Calculated properties

Compound & Space group & Case & Theory & Remark & Result \\
\hline
amorphous phase of MgSiO₃ & - & one Ar atom, min.-energy site, 1 cell, d(center–nearest atom) = 2.3 Å in pristine glass, min. contact d(Ar···O) = 2.86 Å & PBE0-D3(BJ) on r2SCAN+rVV10 geometries & not checked against measurements; a learned potential made the glass; bonds of the glass change & binding energy of the dissolved species in the host (free gas as zero, negative if bound) 0.22 eV \\
Ni₂Si & Pnma & Ca(Si), element-rich limits at μi = μi(pure element) or where a vacancy formation energy reaches zero, other compounds neglected & r²SCAN & not checked against measurements & solution energy of Ca under Ni-rich conditions, relative to bulk Ca 1.29 eV; solution energy of Ca under Si-rich conditions, relative to bulk Ca 2.87 eV \\
Ta₂C & P3̄m1 & F bound to the C vacancy, F coordinated by 6 Ta, vacancy formation energy included, F referenced to F₂ gas and removed C to elemental C & r2SCAN+rVV10 on rescaled r2SCAN geometries & not checked against measurements & solution energy without ZPE correction 1.52 eV; ZPE-corrected solution energy (ZPE from r2SCAN) 1.53 eV \\
NiSi2 & Fm-3m & interstitial V & optB86b-vdW on r2SCAN geometries & not checked against measurements & dissolution energy of V, referenced to bulk V -0.53 eV \\
NiSi & Pnma & Hf on Ni's site & r²SCAN & not checked against measurements & solution energy of Hf relative to bulk Hf and bulk Ni 2.36 eV \\
ScAl & Pm3̄m & Li(Sc), element-rich limits at μi = μi(pure element) or where a vacancy formation energy reaches zero, other compounds neglected & r²SCAN & not checked against measurements & solution energy of Li under Sc-rich conditions, relative to bulk Li 0.56 eV; solution energy of Li under Al-rich conditions, relative to bulk Li -0.42 eV \\
Mo₃Si & Pm3̄n & Na(Si), element-rich limits at μi = μi(pure element) or where a vacancy formation energy reaches zero, other compounds neglected & r²SCAN & not checked against measurements & solution energy of Na under Mo-rich conditions, relative to bulk Na 3.47 eV; solution energy of Na under Si-rich conditions, relative to bulk Na 4.79 eV \\
Nb₂N & P3̄1m & Ga(N), lowest of the nonequivalent sites, elemental-reference or zero-vacancy-energy bounds for the rich limits, equilibrium with other compounds disregarded & PBEsol on r2SCAN geometries & not checked against measurements & solution energy of Ga under Nb-rich conditions, relative to bulk Ga 2.96 eV; solution energy of Ga under N-rich conditions, relative to bulk Ga 6.18 eV \\
NbN & P6̄m2 & Ag(Nb), element-rich limits at μi = μi(pure element) or where a vacancy formation energy reaches zero, other compounds neglected & r²SCAN & not checked against measurements & solution energy of Ag under Nb-rich conditions, relative to bulk Ag 5.14 eV; solution energy of Ag under N-rich conditions, relative to bulk Ag 2.49 eV \\
additional cobalt atom in the amorphous Nb₂O₅ matrix & - & total charge +3, EF halfway between the band edges, sample mean over cells with the metal at each cell's lowest-energy site & r²SCAN & not checked against measurements; a learned potential made the glass; the glass settled further in some cells & dissolution energy relative to bulk Co -1.55 eV; formation energy with μ_Co set to the energy of an isolated Co atom -6.18 eV \\
Mo interstitial in hydrogenated amorphous silicon nitride (a-SiN:H, 20 at.% H) & - & total cell charge 0, mean over cells of the lowest-energy site & r2SCAN+rVV10 on r2SCAN geometries & not checked against measurements; the glass is a bond-switching model; the glass settled further in some cells & dissolution energy relative to bulk Mo 2.35 eV; formation energy with μ_Mo set to the energy of an isolated Mo atom -3.64 eV \\
Ni₂Al₃ & P3̄m1 & P bound to the Ni vacancy, P coordination: 8 Al + 3 Ni, vacancy E_f included, P ref.: PH₃ with H₂ evolved, Ni ref.: pure element & r2SCAN+rVV10 on rescaled r2SCAN geometries & not checked against measurements & solution energy without ZPE correction 1.85 eV; ZPE-corrected solution energy (ZPE from r2SCAN) 1.65 eV \\
Hf & P63/mmc & V on Hf's site & r²SCAN & not checked against measurements & dissolution energy of V, referenced to bulk V 0.76 eV \\
Ni₃Si & Pm3̄m & Reᵢ & optB86b-vdW on r2SCAN geometries & not checked against measurements; it pushes an atom of Ni off its site & dissolution energy of Re, referenced to bulk Re 4.73 eV \\
NiAl & Pm3̄m & Y(Ni) & RPBE on r2SCAN geometries & not checked against measurements; may not be converged with the cell's size & solution energy of Y relative to bulk Y and bulk Ni 3.52 eV \\
amorphous Y2Si2O7 & - & one H2O molecule, at one cell's lowest site, centred 2.49 Å from the nearest atom of the undisturbed glass, closest contact H to O 1.58 Å & r2SCAN+rVV10 & not checked against measurements; a learned potential made the glass; for the intact gas, which may also react with the glass & binding energy of the dissolved species in the host (free gas as zero, negative if bound) -1.74 eV; E_sol(with ZPE) − E_sol(without ZPE) 0.13 eV \\
NbSi2 & P6222 & Ti on Si's site, rich limits set by the pure elements or spontaneous vacancies, ignoring other compounds & r²SCAN & not checked against measurements & solution energy of Ti under Nb-rich conditions, relative to bulk Ti 0.14 eV; solution energy of Ti under Si-rich conditions, relative to bulk Ti 0.94 eV \\
RuAl & Pm3̄m & Ga(Al) & r²SCAN & not checked against measurements & solution energy of Ga relative to bulk Ga and bulk Al 0.72 eV \\
amorphous phase of MgAl₂O₄ & - & one H2 molecule, min.-energy site, 1 cell, d(center–nearest atom) = 2.37 Å in pristine glass, min. contact d(H···O) = 2.31 Å & r2SCAN on r2SCAN+rVV10 geometries & not checked against measurements; a learned potential made the glass & binding energy of the dissolved species in the host (free gas as zero, negative if bound) 0.41 eV \\
additional iron atom in the amorphous HfO₂ matrix & - & total charge +3, EF halfway between the band edges, sample mean over cells with the metal at each cell's lowest-energy site & r²SCAN & not checked against measurements; a learned potential made the glass; the glass settled further in some cells & dissolution energy relative to bulk Fe 1.08 eV; formation energy with μ_Fe set to the energy of an isolated Fe atom -3.55 eV \\
Mo2C & Pbcn & Mn on C's site, rich limits set by the pure elements or spontaneous vacancies, ignoring other compounds & r²SCAN & not checked against measurements & solution energy of Mn under Mo-rich conditions, relative to bulk Mn 4.18 eV; solution energy of Mn under C-rich conditions, relative to bulk Mn 4.68 eV \\
W & Pm3̄n & Fe(W), lowest-energy inequivalent site & r²SCAN & not checked against measurements & dissolution energy of Fe, referenced to bulk Fe 0.61 eV \\
Pd₂Si & P6̄2m & Na(Pd), lowest of the nonequivalent sites, elemental-reference or zero-vacancy-energy bounds for the rich limits, equilibrium with other compounds disregarded & r²SCAN & not checked against measurements & solution energy of Na under Pd-rich conditions, relative to bulk Na 0.89 eV; solution energy of Na under Si-rich conditions, relative to bulk Na -0.15 eV \\
an extra Mo atom in amorphous Na2Si2O5 & - & charge +3, Fermi level at mid-gap, mean over cells' lowest sites & r²SCAN & not checked against measurements; a learned potential made the glass & dissolution energy relative to bulk Mo 2.63 eV; formation energy with μ_Mo set to the energy of an isolated Mo atom -2.99 eV \\